PBE0-D3(BJ) run on gas-phase reaction AsH3 + H2O → AsH2(OH) + H2 (remark: not checked against measurements) finished: ΔH_rxn at 298 K = 52.1 kJ mol⁻¹, entropy of reaction, ΔS_rxn (T = 298 K, P = 1 bar) = -18 J/(mol K)
ωB97M-V//ωB97X-D3(BJ) run on the gas-phase ligand exchange Cu(acac)2 + SiH2Cl2 → Cu(acac)Cl + SiH2ClOC(CH3)(CHC(CH3)(O)), acac: acetylacetonate (remark: not checked against measurements) finished: Δ_rH(298 K) = 31.3 kJ mol⁻¹, free enthalpy of reaction Δ_rG at 100 °C and 1 bar = 21.1 kJ mol⁻¹, free enthalpy of reaction Δ_rG at 200 °C and 1 bar = 18.4 kJ mol⁻¹, free enthalpy of reaction Δ_rG at 300 °C and 1 bar = 15.7 kJ mol⁻¹, free enthalpy of reaction Δ_rG at 400 °C and 1 bar = 13.1 kJ mol⁻¹
ωB97M(2)//PBE0-D3(BJ) run on gas-phase reaction Mg(nPr)2 → MgH(nPr) + propene (remark: not checked against measurements) finished: ΔH_rxn at 298 K = 89.7 kJ mol⁻¹
ωB97M-V//PBE0-D3(BJ) run on gas-phase reaction CH3NH2 → CH2NH + H2 (remark: not checked against measurements) finished: Δ_rH(298 K) = 115.7 kJ mol⁻¹
r2SCAN-D4//PBE0-D3(BJ) run on the gas-phase reaction GaH2(OEt) → GaH3 + MeCHO (remark: not checked against measurements) finished: ΔH_rxn at 298 K = 131.3 kJ mol⁻¹
PBE0-D3(BJ) run on gas-phase reaction SeH(NHtBu) → SeH(NH2) + Me2C=CH2 (remark: not checked against measurements) finished: ΔH_rxn at 298 K = 80.9 kJ mol⁻¹, entropy of reaction, ΔS_rxn (T = 298 K, P = 1 bar) = 173 J/(mol K)
ωB97M-V//ωB97X-D3(BJ) run on the gas-phase reaction Ru(C2H5)Cp(CO)2 + SiH(OSiH3)3 → Ru(Si(OSiH3)3)Cp(CO)2 + C2H6, second reactant: a molecular model of a hydride; surface modeled: silica (remark: not checked against measurements) finished: Δ_rH(298 K) = -145.1 kJ mol⁻¹, free enthalpy of reaction Δ_rG at 100 °C and 1 bar = -131.7 kJ mol⁻¹, free enthalpy of reaction Δ_rG at 200 °C and 1 bar = -127.4 kJ mol⁻¹, free enthalpy of reaction Δ_rG at 300 °C and 1 bar = -123.1 kJ mol⁻¹, free enthalpy of reaction Δ_rG at 400 °C and 1 bar = -118.5 kJ mol⁻¹
PBE0-D3(BJ) run on gas-phase reaction Cu(dmap)2 + H2 → CuH(dmap) + Hdmap, dmap: 1-dimethylamino-2-propoxo (remark: not checked against measurements) finished: ΔH_rxn at 298 K = 115.6 kJ mol⁻¹, entropy of reaction, ΔS_rxn (T = 298 K, P = 1 bar) = 95 J/(mol K)
ωB97M-V//PBE0-D3(BJ) run on gas-phase reaction HCHO → CO + H2 (remark: not checked against measurements) finished: Δ_rH(298 K) = 0.8 kJ mol⁻¹
RPBE//PBE0-D3(BJ) run on gas-phase reaction cyclo[CH(SiI3)CHCHCHCH] → cyclo[CHCHCHCHCHI] + SiI2 (remark: not checked against measurements) finished: Δ_rH(298 K) = 209.3 kJ mol⁻¹
r2SCAN-D4//ωB97X-D3(BJ) run on gas-phase reaction of Co(CH2CHCH2)(CO)2 with SiH2Cl2 giving the oxidative-addition product CoH(CH2CHCH2)(SiHCl2)(CO)2 (remark: the same calculation in ωB97M-V missed its lab check on transition metals' reaction enthalpies; a species has a lower, rearranged form; the bond is only partly broken in the product) finished: Δ_rH(298 K) = -60.3 kJ mol⁻¹
CCSD(T)//ωB97X-D3(BJ) run on gas-phase reaction HfCpCl3 + Si(NH2)(OSiH3)3 → Hf(NH2)CpCl2 + SiCl(OSiH3)3, second reactant: a molecular model of an amino group on oxide; surface modeled: silicon oxynitride (remark: not checked against measurements) finished: Δ_rH(298 K) = 52.9 kJ mol⁻¹
CCSD(T)//PBE0-D3(BJ) run on the gas-phase reaction CH3NNH → CH3NN + H (remark: not checked against measurements) finished: Δ_rH(298 K) = 274.2 kJ mol⁻¹
PBE0-D3(BJ) run on gas-phase reaction GeH3(NEt2) → GeH4 + EtN=CHMe (remark: not checked against measurements) finished: ΔH_rxn at 298 K = 70.0 kJ mol⁻¹, entropy of reaction, ΔS_rxn (T = 298 K, P = 1 bar) = 151 J/(mol K)
PW6B95-D3(BJ)//ωB97X-D3(BJ) run on gas-phase reaction between NbBr5 and SiF2 yielding the insertion product Nb(SiBrF2)Br4 (remark: the same calculation in ωB97M-V missed its lab check on transition metals' reaction enthalpies) finished: Δ_rH(298 K) = -137.2 kJ mol⁻¹
r2SCAN-D4//ωB97X-D3(BJ) run on gas-phase CH3OH oxidative addition to the (acac)Rh fragment giving (acac)RhH(CH3O), acac: acetylacetonate (remark: the same calculation in ωB97M-V missed its lab check on transition metals' reaction enthalpies; a ground state's spin is unsure) finished: Δ_rH(298 K) = -159.0 kJ mol⁻¹
optB88-vdW//PBE0-D3(BJ) run on the gas-phase reaction CH3C(O)CHCCH2 → CH2CCHCO + CH3 (remark: not checked against measurements) finished: Δ_rH(298 K) = 342.6 kJ mol⁻¹
PBE0-D3(BJ)//ωB97X-D3(BJ) run on gas-phase silylation Ti(N(CH3)2)3Cp + SiH4 → Ti(N(CH3)2)3(SiH3) + CpH (remark: not checked against measurements) finished: Δ_rH(298 K) = 122.6 kJ mol⁻¹
PBE0-D3(BJ)//ωB97X-D3(BJ) run on gas-phase silylation reaction MoCl4 + SiH2Cl2 → Mo(SiHCl2)Cl3 + HCl (remark: not checked against measurements) finished: Δ_rH(298 K) = 67.3 kJ mol⁻¹
CCSD(T)//ωB97X-D3(BJ) run on the gas-phase abstraction RhCl(CO)2 + CH3 → Rh(CO)2 + CH3Cl (remark: the same calculation in ωB97M-V missed its lab check on transition metals' reaction enthalpies) finished: Δ_rH(298 K) = 30.7 kJ mol⁻¹
PBE0-D3(BJ)//ωB97X-D3(BJ) run on gas-phase ligand exchange Ir(acac)(CO)2 + SiH3N(CH3)2 → Ir(N(CH3)2)(CO)2 + SiH3OC(CH3)(CHC(CH3)(O)), acac: acetylacetonate (remark: not checked against measurements) finished: Δ_rH(298 K) = 125.5 kJ mol⁻¹
ωB97M-V//PBE0-D3(BJ) run on gas-phase reaction Hf(MeCp)(OiPr)3 → Hf(MeCp)(OH)(OiPr)2 + propene (remark: not checked against measurements) finished: ΔH_rxn at 298 K = 70.8 kJ mol⁻¹, G(products) − G(reactants) at 298 K and 1 bar = 13 kJ mol⁻¹, G(products) − G(reactants) at 500 K and 1 bar = -29 kJ mol⁻¹, G(products) − G(reactants) at 700 K and 1 bar = -72 kJ mol⁻¹
CCSD(T)//PBE0-D3(BJ) run on the gas-phase reaction Ga(tBu)3 + H2O → Ga(tBu)2(OH) + isobutane (remark: not checked against measurements) finished: ΔH_rxn at 298 K = -105.2 kJ mol⁻¹
PW6B95-D3(BJ)//ωB97X-D3(BJ) run on ZrF4 + HCOOH → Zr(HCOO)F3 + HF (gas-phase protonolysis) (remark: the same calculation in ωB97M-V missed its lab check on transition metals' reaction enthalpies) finished: Δ_rH(298 K) = 17.0 kJ mol⁻¹